First-principles data

crystal & space group & case & method & remark & E$_{form}$ [eV atom⁻¹] \\
\hline
Cl6 K1 Rb2 Rh1 & P$\bar{3}$m1 & - & PBEsol & - & -1.52 \\
Mo3 Ta2 V1 & P4/mmm & - & r2SCAN+SOC & doubtful: it includes the strain energy of another functional's geometry & -0.15 \\
La4 S1 Te3 & R$\bar{3}$m & - & PBEsol & - & -1.75 \\
Ba1 Ca2 Sn1 & Cmcm & - & r2SCAN+SOC & - & -0.55 \\
Ge1 Mo1 Ti1 & Pnma & - & mBEEF & doubtful: it includes the strain energy of another functional's geometry & -0.52 \\
In3 Pt1 Sc4 & P4/mmm & - & AM05 & doubtful: it includes the strain energy of another functional's geometry & -0.67 \\
Ba3 Nb1 O9 Sr1 Ta1 & P3m1 & - & r2SCAN & - & -3.27 \\
Au1 Cd1 Ti2 & P2$_{1}$/m & - & r2SCAN & - & -0.24 \\
Pd2InSb & P21/c & - & HSE06 & doubtful: it includes the strain energy of another functional's geometry & -0.65 \\
Hf2PtS3Se3 & Cm & sheet, 1 layer & r2SCAN+rVV10 & - & -1.16 \\
Cu5 Ni3 Pt3 W1 & Cm & - & OFR2 & doubtful: it includes the strain energy of another functional's geometry & -0.09 \\
Co1 Fe1 Ni10 Pd4 & C2/m & - & HSE06 & doubtful: it includes the strain energy of another functional's geometry & -0.08 \\
Zr4MoGe3 & I4/mcm & - & BEEF-vdW & - & -0.67 \\
La3 N1 O1 S2 & C2/m & - & vdW-DF & doubtful: it includes the strain energy of another functional's geometry & -2.62 \\
Al5 As2 Sb3 & R3m & - & r2SCAN+SOC & doubtful: it includes the strain energy of another functional's geometry & -0.37 \\
KAgReBr6 & P312 & - & r2SCAN & - & -0.90 \\
Ti2TeSe6 & C2/m & - & MS-B86bl & doubtful: it includes the strain energy of another functional's geometry & -0.71 \\
CuGa2PSeS & C2221 & - & LDA & doubtful: it includes the strain energy of another functional's geometry & -0.49 \\
Mo2 Nb2 S10 W1 & Cm & isolated sheet, layer number N = 1 & HSE06+D3(BJ) & doubtful: it includes the strain energy of another functional's geometry & -0.97 \\
Cd1 Cs2 Ge1 O4 & I$\bar{4}$ & - & SCAN+rVV10 & doubtful: it includes the strain energy of another functional's geometry & -1.80 \\
Ge1 Mo1 Ru1 & P$\bar{6}$m2 & - & MACE-MPA-0 (machine-learned potential) & - & -0.16 \\
Cs2InBiI6 & Fm-3m & - & PBEsol & - & -1.10 \\
Ni1 Pt1 Sr6 & P312 & - & r2SCAN & - & -0.27 \\
Mg2 P1 Ru2 & P4/mbm & - & HSE06 & doubtful: it includes the strain energy of another functional's geometry & -0.54 \\